Relaxed structures from a DFT study of randomly placed Ag atoms on Al sites in Al3Sc (Pm-3m); 5.8 per 100 lattice sites, or 8% of the Al sites

They can include metastable forms, forms that only their symmetry keeps from distorting, and reference structures, such as a clean host or a free molecule. Many lattices were held, and may come from another functional. Learned potentials proposed many of the starting structures, and made any amorphous part.

A periodic cell (12 Ag, 144 Al and 52 Sc atoms), relaxed in PBEsol with the lattice free:
208
Lattice="0.0004 8.1541 -12.2407 -0.0033 12.2259 8.1571 16.3415 -0.0027 -0.0023" pbc="T T T"
Sc 8.16 8.12 -12.189
Al 14.303 8.148 -10.21
Al 2.036 8.167 -10.207
Al 6.121 8.17 -10.169
Al 10.218 8.157 -10.205
Al 4.104 10.185 -10.166
Al 8.151 10.19 -10.175
Al 12.255 10.205 -10.213
Al 16.337 10.184 -10.198
Al 2.022 6.08 -8.181
Al 6.135 6.13 -8.164
Al 14.263 6.115 -8.152
Sc 4.039 8.099 -8.168
Sc 8.219 8.11 -8.165
Sc 16.335 8.144 -8.164
Sc 12.255 8.196 -8.207
Al 2.044 10.186 -8.159
Al 10.206 10.196 -8.159
Al 14.299 10.195 -8.159
Sc 16.332 12.233 -8.157
Sc 4.047 12.272 -8.165
Sc 8.208 12.272 -8.168
Al 2.032 14.264 -8.154
Al 10.257 6.104 -8.148
Ag 6.13 10.184 -8.148
Sc 12.264 12.239 -8.147
Al 10.221 14.264 -8.145
Al 6.132 8.17 -6.151
Al 4.098 10.172 -6.164
Al 8.154 10.183 -6.152
Al 6.128 12.208 -6.158
Al 6.156 4.073 -6.115
Al 10.26 4.092 -6.14
Al 14.24 4.091 -6.125
Al 4.081 6.131 -6.113
Al 8.179 6.125 -6.136
Ag 12.258 6.113 -6.126
Al 16.332 6.113 -6.126
Al 2.034 8.139 -6.12
Al 10.247 8.135 -6.124
Al 14.267 8.134 -6.126
Al 12.258 10.179 -6.127
Al 16.335 10.181 -6.125
Al 2.037 12.227 -6.122
Al 10.211 12.225 -6.118
Al 14.303 12.24 -6.087
Al 4.087 14.261 -6.107
Al 8.159 14.264 -6.112
Al 12.311 14.283 -6.072
Al 16.298 14.283 -6.088
Al 2.023 16.312 -6.106
Al 6.139 16.309 -6.142
Al 10.23 16.307 -6.106
Ag 14.293 16.305 -6.127
Sc 4.091 4.075 -4.175
Sc 8.214 4.116 -4.157
Sc 4.113 16.342 -4.157
Sc 16.293 4.07 -4.135
Al 2.033 6.083 -4.064
Al 6.131 6.094 -4.066
Al 10.25 6.114 -4.107
Al 14.261 6.107 -4.099
Sc 4.09 8.144 -4.078
Sc 8.167 8.14 -4.085
Sc 16.332 8.139 -4.086
Al 2.051 10.167 -4.087
Al 6.129 10.178 -4.082
Al 10.189 10.177 -4.09
Al 14.309 10.2 -4.083
Sc 0.057 12.192 -4.075
Sc 4.083 12.177 -4.131
Sc 8.158 12.222 -4.087
Sc 12.21 12.17 -4.081
Ag 14.306 14.245 -4.063
Al 6.098 14.257 -4.069
Al 10.212 14.259 -4.083
Sc 0.031 16.343 -4.086
Sc 8.162 16.303 -4.084
Al 2.05 18.348 -4.078
Al 6.123 18.349 -4.081
Al 14.296 18.312 -4.103
Al 10.203 18.352 -4.084
Sc 12.248 4.016 -4.036
Sc 12.259 8.195 -4.04
Al 2.074 14.29 -4.022
Sc 12.191 16.346 -4.048
Al 12.252 6.096 -2.065
Al 2.03 8.141 -2.054
Al 10.211 8.141 -2.058
Al 14.311 12.244 -2.077
Al 0.006 14.283 -2.065
Al 12.267 14.256 -2.1
Al 14.308 16.282 -2.091
Ag 8.192 2.033 -2.035
Al 12.255 2.035 -2.013
Al 0.023 2.076 -2.034
Al 4.092 2.105 -2.039
Ag 2.051 4.083 -2.039
Ag 6.117 4.108 -2.038
Al 10.164 4.06 -2.036
Al 14.309 4.075 -2.039
Al 0.009 6.081 -2.045
Al 4.08 6.05 -2.043
Al 8.151 6.069 -2.047
Al 6.122 8.146 -2.036
Al 14.309 8.142 -2.042
Al 0.001 10.185 -2.037
Al 4.086 10.189 -2.046
Al 8.157 10.184 -2.049
Al 12.258 10.192 -2.024
Al 2.082 12.241 -2.036
Al 6.099 12.232 -2.043
Al 10.193 12.226 -2.047
Ag 4.124 14.254 -2.04
Al 8.163 14.257 -2.044
Ag 2.055 16.326 -2.024
Al 6.084 16.283 -2.045
Al 10.192 16.294 -2.04
Al -0.001 18.327 -2.039
Al 4.066 18.303 -2.048
Al 8.158 18.323 -2.034
Al 12.257 18.347 -2.038
Al 6.16 2.072 -0.053
Sc 4.042 8.137 -0.05
Sc 12.258 12.272 -0.059
Al 2.073 14.296 -0.065
Sc 12.261 16.247 -0.065
Sc 4.096 0.018 0
Al 10.18 2.037 -0.003
Al 14.297 2.032 -0.001
Al 2.046 2.068 -0.011
Sc 12.25 4.078 -0.01
Sc 16.301 4.074 0.041
Al 2.035 6.084 -0.022
Al 6.124 6.117 0.003
Al 10.214 6.109 -0.006
Al 14.298 6.116 0.001
Sc 8.21 8.14 -0.049
Sc 12.257 8.107 -0.049
Sc 16.337 8.15 0.004
Al 6.126 10.147 0.013
Al 2.034 10.186 0.003
Al 10.238 10.188 0.006
Al 14.273 10.193 0.009
Sc -0.002 12.23 -0.009
Sc 4.085 12.179 0.041
Sc 8.163 12.214 0.001
Al 14.3 14.249 0.002
Al 6.107 14.255 -0.023
Al 10.201 14.258 -0.017
Sc 8.164 16.303 -0.002
Sc 16.281 16.297 0.029
Sc 4.095 4.078 0.094
Sc 8.192 4.116 0.081
Sc 4.127 16.34 0.077
Al 2.028 4.074 2.044
Al 10.226 4.078 2.05
Al 12.263 6.122 2.036
Al 16.325 6.117 2.038
Al 4.108 6.15 2.045
Al 2.055 8.15 2.027
Ag 6.125 8.153 2.041
Al 10.224 8.167 2.023
Al 4.099 10.147 2.049
Al 8.145 10.144 2.022
Ag 12.23 10.196 2.015
Al 2.043 12.234 2.034
Al 6.13 12.228 2.04
Al 10.236 12.203 2.023
Al 4.09 14.254 2.023
Al 8.173 14.257 2.035
Al 12.246 14.257 2.03
Al 16.332 14.256 2.022
Al 2.021 16.301 2.021
Al 6.134 4.056 2.078
Al 14.285 4.08 2.053
Al 8.147 6.161 2.05
Al 14.268 8.205 2.074
Al 16.326 10.197 2.058
Al 14.265 12.173 2.061
Sc 0.064 8.12 4.047
Sc 8.173 12.176 4.024
Al 6.13 6.137 4.073
Al 14.3 6.154 4.097
Sc 4.035 8.149 4.13
Sc 12.194 8.093 4.078
Sc 8.226 8.159 4.122
Al 2.033 10.206 4.077
Al 6.126 10.16 4.057
Al 10.255 10.194 4.062
Ag 14.305 10.21 4.061
Sc 4.094 12.243 4.075
Sc 0.044 12.281 4.08
Sc 12.208 12.298 4.117
Al 14.295 14.247 4.077
Al 2.052 14.307 4.097
Al 6.17 14.295 4.134
Al 10.165 14.265 4.091
Al 4.093 10.22 6.105
Al 8.168 10.205 6.118
Al 12.304 10.169 6.077
Al 16.288 10.174 6.077
Al 2.052 12.239 6.12
Al 10.175 12.241 6.126
Al 14.302 12.219 6.09
Al 6.157 12.253 6.111
Sc -0.005 12.222 8.149
Sc 12.256 12.217 8.15

A periodic cell (12 Ag, 144 Al and 52 Sc atoms), relaxed in PBEsol with the lattice free:
208
Lattice="-12.2472 -8.1531 -4.0871 -8.1633 4.0848 12.24 -4.0903 12.2339 -8.1589" pbc="T T T"
Al -14.296 4.082 -10.196
Al -12.247 6.116 -10.211
Al -14.301 2.043 -8.167
Sc -16.289 4.126 -8.166
Sc -12.256 4.078 -8.166
Al -10.2 6.103 -8.164
Al -14.282 6.175 -8.151
Sc -12.186 8.132 -8.208
Sc -8.167 8.167 -8.162
Al -6.12 10.192 -8.159
Al -16.352 2.045 -6.159
Al -18.377 4.059 -6.158
Al -12.186 -2.006 -6.086
Al -14.28 -0.004 -6.128
Ag -10.223 0.046 -6.143
Al -12.238 2.018 -6.131
Al -8.185 2.021 -6.123
Al -14.288 4.08 -6.124
Al -10.218 4.084 -6.132
Al -16.322 6.137 -6.13
Al -12.267 6.147 -6.122
Al -8.171 6.124 -6.139
Ag -14.293 8.13 -6.113
Al -10.223 8.157 -6.122
Al -6.125 8.169 -6.093
Al -8.143 10.187 -6.087
Al -4.103 10.191 -6.088
Al -6.119 12.207 -6.079
Sc -12.242 -8.151 -4.086
Sc -12.287 -4.118 -4.086
Al -14.282 -2.039 -4.087
Ag -10.217 -2.039 -4.072
Sc -16.332 0.008 -4.097
Sc -8.143 -0.002 -4.107
Al -10.195 2.015 -4.081
Al -18.372 2.05 -4.088
Al -14.309 2.061 -4.093
Sc -16.341 4.091 -4.091
Sc -12.251 4.079 -4.088
Sc -8.169 4.118 -4.131
Al -18.384 6.106 -4.092
Al -14.296 6.15 -4.09
Al -10.225 6.109 -4.083
Al -6.131 6.128 -4.081
Sc -16.387 8.122 -4.078
Sc -8.211 8.112 -4.08
Sc -4.042 8.104 -4.081
Al -10.204 10.194 -4.078
Ag -6.122 10.191 -4.073
Sc -8.219 12.271 -4.083
Sc -12.314 0.042 -4.04
Al -6.144 2.024 -4.038
Sc -4.137 4.075 -4.033
Sc -12.217 8.172 -4.032
Al -14.331 10.202 -4.043
Al -12.244 -6.116 -2.054
Al -14.309 -4.073 -2.061
Al -16.337 -2.034 -2.05
Al -18.361 0.012 -2.06
Al -16.343 2.052 -2.056
Al -14.295 4.095 -2.054
Al -2.044 4.068 -2.05
Al -14.327 8.176 -2.054
Al -6.126 8.178 -2.069
Al -8.15 10.198 -2.07
Al -10.205 -4.031 -2.035
Al -12.221 -2.033 -2.046
Al -8.177 -1.995 -2.028
Al -14.307 0.005 -2.041
Al -10.185 -0.01 -2.047
Ag -6.1 -0.007 -2.029
Al -4.098 2.001 -2.04
Al -12.258 2.054 -2.045
Ag -8.206 2.057 -2.036
Al -18.38 4.094 -2.016
Al -10.184 4.062 -2.046
Al -6.171 4.062 -2.03
Al -20.404 6.129 -2.011
Al -16.358 6.13 -2.015
Al -12.256 6.122 -2.04
Al -8.174 6.109 -2.036
Al -4.093 6.11 -2.034
Al -18.39 8.174 -2.007
Al -10.207 8.169 -2.025
Ag -16.345 10.206 -2.046
Al -12.273 10.238 -2.042
Al -10.225 12.237 -2.041
Al -8.18 14.265 -2.046
Al -14.319 10.246 -0.057
Al -14.303 -6.135 -0.009
Sc -16.328 -4.074 -0.005
Sc -12.321 -4.113 -0.045
Al -14.282 -2.033 -0.011
Ag -10.224 -2.043 -0.024
Al -6.125 -2.011 -0.006
Sc -16.335 0.009 -0.002
Sc -12.286 0.044 -0.009
Al -10.188 2.036 -0.019
Al -6.147 2.023 -0.046
Al -2.053 2.025 -0.005
Al -18.372 2.06 -0.008
Al -14.294 2.051 -0.014
Sc -20.464 4.035 0.002
Sc -16.299 4.05 -0.003
Sc -12.246 4.085 -0.009
Sc -8.167 4.128 0.047
Sc -4.09 4.075 -0.013
Al -22.457 6.122 0.001
Ag -18.386 6.107 -0.006
Al -14.298 6.122 -0.009
Al -10.216 6.128 0.001
Al -6.123 6.127 -0.004
Sc -20.457 8.167 0.04
Sc -16.293 8.159 0.033
Sc -12.264 8.172 -0.009
Sc -8.163 8.163 -0.001
Al -18.363 10.181 -0.033
Al -10.204 10.199 -0.003
Sc -12.209 12.239 0.043
Sc -8.168 12.239 0.001
Al -10.211 14.279 0.006
Sc -8.167 0.004 0.066
Sc -4.036 -0.004 0.054
Al -14.285 -4.073 2.031
Al -12.201 -2.073 2.011
Al -8.234 -2.086 2.016
Al -16.332 -2.035 2.048
Al -18.381 0.009 2.039
Al -14.298 -0.002 2.023
Al -10.221 -0.012 2.023
Al -6.116 -0.002 2.022
Al -20.433 2.003 2.038
Al -4.096 2.045 2.033
Al -16.336 2.052 2.026
Al -12.241 2.058 2.028
Al -8.169 2.053 2.034
Al -22.474 4.081 2.025
Al -18.382 4.094 2.021
Al -14.275 4.09 2.029
Al -10.211 4.093 2.049
Al -6.123 4.088 2.04
Al -20.408 6.113 2.02
Al -16.353 6.115 2.019
Al -12.246 6.124 2.032
Al -8.165 6.135 2.049
Al -18.375 8.132 2.016
Al -14.298 8.17 2.027
Al -10.212 8.163 2.043
Al -16.328 10.202 2.029
Al -12.259 10.203 2.033
Al -8.164 10.201 2.032
Al -18.36 12.238 2.047
Al -14.288 12.25 2.035
Al -12.246 14.288 2.047
Al -10.202 12.234 2.054
Sc -16.321 -4.119 4.038
Sc -12.279 0.025 4.001
Sc -8.13 -0.011 4.019
Sc -16.33 0.051 4.041
Sc -20.467 4.073 4.026
Sc -16.287 4.083 4.04
Sc -12.293 8.163 4.034
Sc -8.12 8.165 4.037
Al -18.334 -2.029 4.096
Al -14.293 -2.037 4.108
Sc -20.354 0.014 4.13
Al -14.282 2.048 4.079
Al -10.202 2.016 4.089
Al -18.368 2.088 4.095
Al -6.139 2.055 4.083
Sc -12.241 4.089 4.087
Sc -8.17 4.091 4.08
Al -18.38 6.092 4.097
Al -14.29 6.125 4.072
Al -6.12 6.123 4.085
Al -10.205 6.157 4.096
Sc -16.333 8.152 4.074
Al -14.297 10.209 4.084
Al -10.223 10.156 4.092
Sc -12.249 12.237 4.083
Al -18.342 -4.056 6.113
Al -20.413 -2.036 6.112
Ag -16.346 -2.033 6.107
Al -14.273 -0.026 6.114
Ag -10.194 0.04 6.111
Al -12.222 2.002 6.112
Al -8.18 2.018 6.116
Al -16.358 2.051 6.133
Al -14.283 4.088 6.121
Al -10.19 4.088 6.106
Al -6.131 4.086 6.12
Al -12.23 6.159 6.119
Al -8.173 6.155 6.124
Al -14.285 8.161 6.117
Ag -10.207 8.156 6.122
Al -12.241 10.162 6.119
Al -18.328 0.011 6.158
Al -18.346 -2.004 8.147
Al -10.195 2.025 8.143
Sc -12.2 4.086 8.102
Al -10.201 6.157 8.143
Sc -16.268 0.017 8.202
Sc -12.284 0.047 8.221
Al -14.283 2.077 8.17
Sc -8.164 4.088 8.158
Al -10.199 10.148 8.15
Al -12.249 2.093 10.208
Al -10.211 4.086 10.193

A periodic cell (12 Ag, 144 Al and 52 Sc atoms), relaxed in PBEsol with the lattice free:
208
Lattice="-4.075 12.2382 -0.0013 0.0003 0.0017 -16.3434 -16.3015 -4.0799 0.0007" pbc="T T T"
Al -10.188 -2.038 -16.335
Sc -8.134 0.002 -16.34
Al -10.175 2.039 -16.341
Sc -16.3 4.083 -16.266
Sc -12.179 4.084 -16.3
Sc -4.076 4.125 -16.304
Al -10.182 6.12 -16.339
Al -6.12 6.115 -16.337
Sc -4.128 8.16 -16.3
Al -10.168 10.192 -16.33
Al -6.147 10.195 -16.334
Al -16.297 -2.054 -14.294
Al -12.242 -2.038 -14.277
Al -8.159 -2.041 -14.301
Al -14.262 -0.009 -14.296
Al -10.182 -0.001 -14.308
Al -6.087 -0.014 -14.292
Al -2.072 -0.018 -14.307
Al -16.306 2.05 -14.301
Al -12.22 2.048 -14.31
Al -8.134 2.041 -14.3
Al -4.073 2.034 -14.305
Al -18.36 4.084 -14.303
Al -14.245 4.082 -14.304
Al -10.169 4.085 -14.289
Al -6.114 4.081 -14.291
Al -2.046 4.086 -14.31
Al -16.3 6.126 -14.325
Al -12.21 6.128 -14.296
Al -8.152 6.126 -14.293
Al -4.085 6.13 -14.278
Al -18.346 8.17 -14.298
Al -14.253 8.165 -14.314
Al -10.159 8.175 -14.297
Al -6.16 8.166 -14.285
Ag -8.165 10.179 -14.287
Al -4.084 10.189 -14.314
Ag -14.26 -2.047 -12.33
Al -10.228 -2.038 -12.254
Sc -16.328 0.027 -12.335
Sc -8.152 -0.008 -12.26
Sc -12.2 0.069 -12.294
Al -10.174 2.049 -12.262
Al -1.999 2.039 -12.252
Sc -16.3 4.129 -12.313
Sc -12.229 4.07 -12.26
Al -18.345 6.133 -12.252
Al -14.244 6.113 -12.255
Al -10.19 6.118 -12.25
Sc -16.265 8.087 -12.305
Sc -12.229 8.171 -12.256
Sc -4.079 8.169 -12.253
Al -10.162 10.202 -12.269
Al -6.156 10.185 -12.27
Sc -4.115 12.169 -12.305
Sc -4.066 0.048 -12.217
Al -14.291 2.034 -12.234
Al -6.113 2.046 -12.244
Al -18.327 2.056 -12.236
Sc -8.143 4.084 -12.245
Sc -4.064 4.075 -12.248
Al -6.107 6.117 -12.25
Sc -8.156 8.11 -12.196
Al -18.338 8.27 -10.254
Ag -16.32 -2.043 -10.223
Ag -12.203 -2.042 -10.226
Al -8.147 -2.031 -10.22
Al -14.287 -0.078 -10.243
Al -10.206 -0.014 -10.223
Al -6.117 0.006 -10.204
Al -2.003 0.013 -10.207
Ag -16.285 2.047 -10.22
Al -12.238 2.029 -10.217
Al -8.149 2.031 -10.217
Al -4.075 2.046 -10.206
Al -18.301 4.063 -10.22
Al -14.294 4.063 -10.211
Al -10.205 4.079 -10.22
Al -6.105 4.09 -10.17
Al -1.979 4.086 -10.233
Al -16.305 6.127 -10.214
Al -12.242 6.114 -10.217
Al -8.138 6.108 -10.18
Al -4.085 6.123 -10.19
Al -6.095 8.145 -10.192
Al -14.301 8.176 -10.223
Al -10.201 8.164 -10.206
Al -8.154 10.211 -10.227
Al -4.061 10.218 -10.219
Al -14.259 -2.02 -8.184
Al -10.221 -2.037 -8.179
Sc -12.204 0.036 -8.177
Sc -8.158 0 -8.166
Sc -4.074 0.004 -8.167
Al -14.289 2.016 -8.189
Al -10.197 2.03 -8.171
Al -1.996 2.018 -8.177
Al -18.319 2.051 -8.193
Al -6.109 2.076 -8.154
Sc -8.221 4.047 -8.206
Sc -3.983 4.039 -8.209
Sc -12.224 4.071 -8.165
Al -18.327 6.14 -8.181
Al -14.26 6.119 -8.173
Al -10.189 6.147 -8.151
Ag -6.101 6.113 -8.203
Sc -12.273 8.165 -8.219
Sc -8.158 8.198 -8.219
Sc -4.027 8.206 -8.176
Al -10.205 10.19 -8.16
Al -6.111 10.193 -8.173
Sc -16.334 -0.003 -8.134
Sc -16.299 4.123 -8.12
Sc -20.361 8.126 -8.129
Sc -16.304 8.131 -8.128
Al -8.116 6.109 -6.166
Al -4.129 6.095 -6.186
Al -6.132 8.135 -6.18
Al -16.281 -2.024 -6.113
Al -12.249 -2.01 -6.128
Ag -14.257 -0.002 -6.102
Al -10.192 -0.005 -6.121
Al -6.117 0.003 -6.133
Al -2.039 0.001 -6.123
Al -16.277 2.023 -6.129
Al -12.247 2.018 -6.121
Al -8.128 2.061 -6.122
Al -4.083 2.061 -6.117
Ag -6.117 4.044 -6.132
Al -18.35 4.075 -6.124
Al -14.244 4.09 -6.128
Al -10.174 4.074 -6.138
Al -2.033 4.086 -6.119
Al -16.298 6.129 -6.108
Al -12.212 6.151 -6.134
Al -18.337 8.159 -6.107
Al -14.256 8.167 -6.118
Ag -10.198 8.155 -6.126
Al -12.219 10.171 -6.129
Al -8.172 10.163 -6.141
Al -4.077 10.195 -6.116
Sc -16.295 4.076 -4.163
Al -14.266 -2.01 -4.086
Al -10.189 -2.038 -4.08
Sc -8.142 0 -4.089
Sc -4.084 -0.047 -4.129
Al -14.259 2.041 -4.078
Al -10.179 2.037 -4.08
Al -2.065 2.035 -4.064
Al -18.341 2.083 -4.068
Al -6.082 2.066 -4.088
Sc -12.178 4.082 -4.133
Sc -4.024 4.135 -4.088
Al -18.345 6.092 -4.059
Al -14.262 6.09 -4.065
Al -6.117 6.079 -4.114
Al -10.184 6.152 -4.118
Sc -8.101 8.149 -4.055
Sc -4.13 8.141 -4.138
Sc -16.299 8.159 -4.077
Al -10.194 10.163 -4.109
Al -6.114 10.194 -4.093
Sc -4.075 12.237 -4.079
Sc -16.354 0.012 -4.035
Sc -12.184 0.006 -4.031
Sc -8.194 4.079 -4.048
Sc -12.272 8.155 -4.035
Al -6.088 0.016 -2.054
Ag -4.075 2.047 -2.053
Al -6.078 4.063 -2.055
Al -8.147 6.103 -2.052
Al -10.193 8.151 -2.059
Al -16.293 -2.042 -2.037
Al -12.236 -2.042 -2.034
Al -8.143 -2.035 -2.034
Al -14.272 0 -2.048
Al -10.175 0.006 -2.026
Al -2.063 0.011 -2.049
Al -8.145 2.035 -2.042
Al -16.304 2.102 -2.039
Al -12.243 2.076 -2.037
Ag -18.336 4.098 -2.041
Ag -14.269 4.078 -2.043
Al -10.202 4.077 -2.036
Al -2.06 4.068 -2.019
Al -16.304 6.063 -2.042
Al -12.246 6.085 -2.041
Al -4.059 6.147 -2.041
Al -18.342 8.162 -2.043
Al -14.278 8.16 -2.029
Al -6.095 8.151 -2.045
Al -8.157 10.202 -2.042
Al -4.068 10.166 -2.045
Al -14.27 -2.042 -0.014
Sc -16.303 0.009 -0.002
Sc -12.231 0.006 -0.001
Sc -4.078 -0.006 -0.002
Al -6.085 2.045 -0.016
Al -2.061 2.044 -0.016
Al -18.345 2.076 -0.015
Al -14.26 2.068 -0.021
Sc -8.144 4.078 -0.005
Al -18.35 6.095 -0.028
Al -14.257 6.094 -0.021
Sc -8.152 8.117 -0.05
Sc -16.305 8.153 -0.004
Sc -12.22 8.156 -0.005
Sc -4.086 12.229 -0.005
